[optPBE-vdW] BN [F-43m], Sn substituting for B, 1 in 27: calculated largest spacing between adjacent energy levels near the Fermi level = 4.359 eV, calculated HOMO-LUMO energy gap ΔEHL = 0.000 eV [experimental value: undoped BN (cubic, F-43m): band gap = 6.0 eV]